formula & symmetry & system & method & result \\
\hline
MoCr2Si6 & No. 21 & - & DFT (r2SCAN) & mean Bader charge (Mo) 0.08 e; mean Bader charge (Cr) 0.47 e; mean Bader charge (Si) -0.17 e \\
Mn2ZrNbO8 & No. 65 & - & r2SCAN+U & absorption of a small sphere in water (400 to 700 nm) 5.6 μm²/μm³; absorption of a small sphere in water (700 to 1350 nm) 9.6 μm²/μm³ \\
ordered Ba0.5Sr0.5Sn3 & No. 166 & - & DFT (r2SCAN) & volume 31 Å³ per atom \\
Ba2NiN2 & No. 139 & - & DFT (r2SCAN) & bulk modulus 65 GPa \\
Mg6Sn2Ge & No. 164 & tin-119 Mössbauer spectra & DFT (r2SCAN) & isomer shift against CaSnO3 or SnO2 (Sn) 1.71 mm/s; quadrupole splitting (Sn) -0.20 mm/s; field gradient Vzz (Sn) 2.47 ×10²¹ V/m²; field gradient's asymmetry (Sn) 0.00 \\
Cs3MgBr6 & Cmc21 & - & r2SCAN+rVV10 & mean Bader basin volume (Cs) 40.3 Å³; mean Bader basin volume (Mg) 6.3 Å³; mean Bader basin volume (Br) 43.8 Å³ \\
Rb4P2O7 & No. 194 & - & DFT (r2SCAN) & field gradient Vzz (P) 7.42 ×10²¹ V/m²; field gradient's asymmetry (P) 0.00 \\
barium diselenite (BaSe2O5) & No. 14 & - & DFT (r2SCAN) & mean Bader charge (Ba) 1.71 e; mean Bader charge (Se) 2.03 e; mean Bader charge (O) -1.15 e \\